VNb2TaO8 (Imm2), (010) surface, 6.8 Å film; r²SCAN (remark: not the ground state); surface formation energy: 0.70 J/m²
MgHg2Se3 (Imm2), (100) surface, 4.3 Å film; DFT-LDA (remark: doubtful: it includes the strain energy of another functional's geometry); surface formation energy: 0.32 J/m²
TaAl (I41/amd), (100) surface, 9.8 Å film; optB88-vdW (remark: doubtful: it includes the strain energy of another functional's geometry); surface formation energy: 2.20 J/m²
ferroelectric orthorhombic ZrO2, (110)-oriented surface, 7.3 Å thick; SevenNet-0 (machine-learned potential); surface formation energy: 1.16 J/m²; vs expt.: ZrO2 (monoclinic, P21/c): mean surface energy 3.4 J/m² (surface enthalpy, anhydrous surface, averaged over facets, calorimetry on nanoparticles)
PtPd2Ag6 (C2/m), (100)-oriented surface, 16.9 Å thick; DFT-LDA (remark: doubtful: it includes the strain energy of another functional's geometry); surface formation energy: 1.73 J/m²
KCdSbCl6 (P312), (11-20) surface, 13.7 Å film; N12 (remark: doubtful: it includes the strain energy of another functional's geometry); surface formation energy: 0.07 J/m²
ScGa (Cmcm), (100) surface, 4.0 Å film; r²SCAN; surface formation energy: 1.63 J/m²
IrNi5 (Amm2), (010)-oriented surface, 7.6 Å thick; DFT-LDA (remark: doubtful: it includes the strain energy of another functional's geometry); surface formation energy: 3.32 J/m²
Zr2NiAsP (P63/mmc), (11-20)-oriented surface, 3.8 Å thick; HSE (remark: doubtful: it includes the strain energy of another functional's geometry); surface formation energy: 1.69 J/m²
In2AlF6 (C2/m), (010)-oriented surface, 3.6 Å thick; HSE (remark: doubtful: it includes the strain energy of another functional's geometry); surface formation energy: 0.21 J/m²
monoclinic SmNbO4, (010)-oriented surface, 5.5 Å thick; r²SCAN; surface formation energy: 1.13 J/m²
Ca3SnSe4 (P4/mmm), (110)-oriented surface, 14.7 Å thick; SCAN+rVV10 (remark: doubtful: it includes the strain energy of another functional's geometry); surface formation energy: 0.49 J/m²
NbSn2 (I4/mmm), (100) surface, 7.3 Å film; HSEsol (remark: doubtful: it includes the strain energy of another functional's geometry); surface formation energy: 1.63 J/m²
In2Al3P2As3 (Imm2), (100) surface, 8.1 Å film; SevenNet-0 (machine-learned potential); surface formation energy: 0.55 J/m²
AuCu4 (I4/mmm), (101)-oriented surface, 10.7 Å thick; GGA-PBEsol; surface formation energy: 1.56 J/m²; vs expt.: Cu0.8Au0.2 (alloy): mean surface energy 1.16 J/m² (1123 K)
Ag7Cu3 (P4/mmm), (110) surface, 8.1 Å film; optB88-vdW (remark: doubtful: it includes the strain energy of another functional's geometry); surface formation energy: 1.28 J/m²
HfTiGe (I4/mmm), (001)-oriented surface, 7.4 Å thick; optPBE-vdW (remark: doubtful: it includes the strain energy of another functional's geometry); surface formation energy: 1.88 J/m²
Ba3Ag2Sn2 (C2/m), (010)-oriented surface, 7.4 Å thick; GGA-PBEsol; surface formation energy: 0.66 J/m²
Mg3Hf2 (R-3m), (11-20)-oriented surface, 9.5 Å thick; DFT-LDA (remark: doubtful: it includes the strain energy of another functional's geometry); surface formation energy: 1.48 J/m²
ZrTaC (C2/m), (110)-oriented surface, 9.1 Å thick; r2SCAN+SOC; surface formation energy: 2.84 J/m²
Pt2Ni5Ga2 (C2/m), (110)-oriented surface, 10.1 Å thick; GGA-PBEsol; surface formation energy: 2.32 J/m²
InAuNiSn (C2/m), (010) surface, 4.1 Å film; vdW-DF-cx (remark: doubtful: it includes the strain energy of another functional's geometry); surface formation energy: 1.17 J/m²
ordered Cd0.2Zn0.8Se0.8Te0.2 (R3m), (11-20)-oriented surface, 8.2 Å thick; PET-MAD-S 1.6 (machine-learned potential); surface formation energy: 0.30 J/m²
ordered Mg0.2Cd0.8Se0.4Te0.6 (Cm), (010)-oriented surface, 6.7 Å thick; GGA-PBEsol; surface formation energy: 0.33 J/m²
Co3Pd (P63/mmc), (0001)-oriented surface, 8.2 Å thick; MEAM (force field); surface formation energy: 2.03 J/m²
IrSn2 (Fm-3m), (311)-oriented surface, 9.6 Å thick; r²SCAN; surface formation energy: 1.22 J/m²
CsClF6 (R-3), (11-20)-oriented surface, 11.8 Å thick; GGA-PBEsol; surface formation energy: 0.06 J/m²
Zr3Ti2N5 (I4/mmm), (110) surface, 8.9 Å film; DFT-LDA (remark: doubtful: it includes the strain energy of another functional's geometry); surface formation energy: 1.71 J/m²
Rb2Si2Se5 (C2/c), (100)-oriented surface, 7.9 Å thick; GGA-PBEsol; surface formation energy: 0.10 J/m²
LaNiGa3 (I-4m2), (100)-oriented surface, 8.4 Å thick; HISS+SOC (remark: doubtful: it includes the strain energy of another functional's geometry); surface formation energy: 1.15 J/m²
Fe4Pt2Pd3 (C2/m), (100)-oriented surface, 4.0 Å thick; r²SCAN; surface formation energy: 2.05 J/m²
α-Po, (311)-oriented surface, 11.9 Å thick; SOGGA (remark: doubtful: it includes the strain energy of another functional's geometry); surface formation energy: 0.37 J/m²